Calculated properties

the gas-phase ion-pair formation e⁻ + GeH2Et2 → GeHEt2⁺ + H⁻ + e⁻ was studied in r²SCAN-D4//ωB97X-D3(BJ) (remark: not checked against measurements), where its thermodynamic energy threshold E_thr at 0 K equals 9.45 eV.

Within B2GP-PLYP-D3(BJ)//ωB97X-D3(BJ), the gas-phase EI fragmentation NbBr₃ + e⁻ → [NbBr₂]⁺ + Br + 2e⁻ (remark: not checked against measurements) is found to have a thermodynamic energy threshold E_thr at 0 K of 11.55 eV.